Computed values

crystal  space group  system  functional  remark  thermoelectric power at 600 K and a carrier density of 1e+18 cm⁻³ [μV/K]  thermoelectric power at 600 K and a carrier density of 1e+19 cm⁻³ [μV/K]  thermoelectric power at 600 K and a carrier density of 1e+20 cm⁻³ [μV/K]  thermoelectric power at 600 K and a carrier density of 1e+21 cm⁻³ [μV/K]
Sr2Ti6O11N2  Cm  holes  r2SCAN + spin-orbit coupling  The holes are so heavy that they may hop rather than move in bands, which the calculation assumes  762  563  365  169